With r2SCAN+D3(BJ)-ATM, we obtain for Cs₂AgBiCl₆ double perovskite (-0.8% equibiaxial strain in (001)) a direction-averaged optical dielectric constant of 3.868, an orientationally averaged refractive index in the long-wavelength limit of 1.967 and a Δn (ne − no) of -0.018.

Calculations on tetragonal BaAlGaTe₄ (P4̄2m, No. 111) with PBEsol (remark: doubtful) yield a direction-averaged optical dielectric constant of 8.257 and an orientationally averaged refractive index in the long-wavelength limit of 2.873.

Calculations on RbCsIn2Se4 (P-6m2) with PBEsol (remark: doubtful) yield a direction-averaged optical dielectric constant of 6.998 and an orientationally averaged refractive index in the long-wavelength limit of 2.645.

Calculations on orthorhombic Rb₂CdFCl₃ (Immm, No. 71) with r2SCAN+D3(BJ) yield a direction-averaged optical dielectric constant of 2.597 and an orientationally averaged refractive index in the long-wavelength limit of 1.611.